r²SCAN run on orthorhombic potassium pentachloronitrosylruthenate(II) [Pnma, #62] finished: field gradient Vzz (K) = 0.70 ×10²¹ V/m², field gradient's asymmetry (K) = 0.59, quadrupole coupling size (K) = 1.03 MHz, highest NQR line (K) = 0.542 MHz, field gradient Vzz (Ru) = 4.05 ×10²¹ V/m², field gradient's asymmetry (Ru) = 0.19
r2SCAN+rVV10 run on tetragonal Sr(OH)Cl·2H2O [P4/nmm, #129] finished: distance to the next valence band = 0.00 eV
r²SCAN run on rhombohedral K4Er3InO8 [R-3m, #166] finished: nearest neighbours (Er–O) = 2.26 Å, nearest neighbours (In–O) = 2.26 Å, nearest neighbours (K–O) = 2.75 Å
r2SCAN+rVV10 run on rhombohedral AgReBr6 [R-3, #148] finished: magnetisation = 0.11 T, spin polarisation at Fermi level = 100 %